DFT results

Q: What does r2SCAN meta-GGA give for Al<sub>3</sub>NiCuPt<sub>3</sub> [#107] (biaxial ε<sub>∥</sub> = -1%, (100) plane)?
A: The atomic volume is 13.8 A^3/atom.

Q: What does r2SCAN meta-GGA give for Ti2Mg5 [R-3m]?
A: The atomic volume is 20.6 A^3/atom.

Q: What does DFT (PBEsol) give for InAg<sub>6</sub>Ni<sub>3</sub>Sb [#8]?
A: The atomic volume is 15.7 A^3/atom.

Q: What does DFT (PBEsol) give for LaPdAl [P-6m2]?
A: The atomic volume is 22.8 A^3/atom.